{"formula": "a-SiO2 surface model carrying 1.4 free OH per square nanometre", "case": "one impact of a neutral 25 eV Ar atom, incident along the normal, aimed at a point 0.1 Å from the middle of the widest gap between the top atoms, on a line that passes 0.78 Å from O 3.4 Å below the top and 1.48 Å from Si 3.7 Å below the top, slab at 0 K", "xc": "r2SCAN molecular dynamics", "remark": "not checked against measurements; one trajectory, not a mean; a learned potential made the glass", "polar exit angle θf of scattered Ar, measured from the normal [deg]": 22, "deflection angle of the reflected Ar from its incoming direction [deg]": 158}